Compound, Space group, Case, Method, Remark, Result, experiment
YRh4Si2, P42/mnm, "Ga substituting for Si, 1 in 8", HISS, -, average DOS within approximately ±0.4 eV of the Fermi level 0.397 states/eV per atom, -
Pt2Ni3Al5(101), P4/mmm, film thickness 11.6 Å, PBEsol, -, surface formation energy 2.3 J/m^2, -
wurtzite-stannite Ag2ZnSiS4, -, -, mBEEF, -, calculated minimum direct band gap 2.056 eV, "Ag2ZnSiS4 (monoclinic, Pc): band gap = 3.28 eV (direct)"
ScBiRu2O6, R3, -, rVV10, "doubtful: the average over energy may be far from the value at the Fermi level itself, and can even change the other way", average DOS within approximately ±0.4 eV of the Fermi level 0.683 states/eV per atom, -
CaBi, P63/mmc, -, SG4, doubtful: it includes the strain energy of another functional's geometry, enthalpy of formation -0.7 eV atom⁻¹, -
Ag2In2STe3, C2, "As substituting for S, 1 in 4", MACE-MPA-0 (machine-learned potential), -, energy of substitution 0.9 eV, -
U2Ni2Sn(100), P4/mbm, film thickness 6.7 Å, BEEF-vdW, doubtful, workfunction 3.7 eV, -
ilmenite-type ZnGeO3, R-3, -, PBE0-1/3, -, calculated maximum gap around the Fermi energy 6.233 eV; calculated E_gap (HOMO-LUMO) 6.233 eV, -